Simulation summary

| formula | symmetry | functional | permittivity at 633 nm (ε1) | permittivity at 633 nm (ε2) |
|---|---|---|---|---|
| Ni3Ge2 | No. 166 | r²SCAN | -12 | 22 |
| MnPd2As | Fm-3m | r²SCAN | 3.1 | 17 |
| La2Ag5Zn5 | No. 47 | r²SCAN | -11 | 14 |
| V3W4Mo | No. 123 | r²SCAN | -1.3 | 26 |
| ordered Mg0.5Zn0.5Ir | No. 12 | r²SCAN | 2.4 | 25 |
| V2H | No. 12 | r²SCAN | 3.7 | 25 |
| ScRh6Ir | No. 123 | r²SCAN | -27 | 39 |
| Sc3RhInAl2Ge2 | Amm2 | r²SCAN | 10 | 19 |
| ordered Sc3AsSe0.5S1.5 | No. 12 | r²SCAN | 1.9 | 3.8 |
| La8IrAl2 | No. 12 | r²SCAN | -5.5 | 25 |
| MgPd2In4 | R-3m | r²SCAN | -15 | 9.1 |
| AuZnGa4 | No. 16 | r²SCAN | -36 | 31 |